Computed values

formula & symmetry & theory & remark & enthalpy of mixing ΔH$_{mix}$ from the Fm-3m end members Na$_2$O and Li$_2$O [meV per atom] \\
\hline
LiNa$_3$O$_2$ & Pn-3m & GGA-PBE & doubtful: it includes the strain energy of another functional's geometry & 92.26 \\
Li$_7$NaO$_4$ & P-43m & LDA & - & 69.48 \\